We ran r2SCAN on HSE06 geometries on La on Hf's site next to Ta on Hf's site in monoclinic HfO2 (P21/c) (charge -1, spin 1/2, about C1 symmetry, nucleus: Hf with 7 O at 2.04 to 2.24 Å, 3.5 Å from the atom with the most spin) (remark: hardly checked against measurements for such a metal; the isotropic part lacks core polarization) and found that its Hf-177 isotropic HFCC is 4.42 MHz and its dipolar ¹⁷⁷Hf hyperfine coupling constant T (A∥ = a_iso + 2T) is -0.21 MHz.